Vanadium on the Ti site (next to 4 Mo, 6 Si and 2 Ti) in orthorhombic Ti$_{2}$WMoSi$_{4}$ (space group Pmm2) (sublattice concentration 1/8) was studied in DFT-PBEsol, where its substitutional energy equals 0.52 eV.
Si on the Sb site in trigonal In$_{3}$As$_{2}$Sb (space group P3m1) (sublattice concentration 1/4) was studied in DFT-PBE (remark: doubtful: it includes the strain energy of another functional's geometry), where its substitutional energy equals 0.91 eV.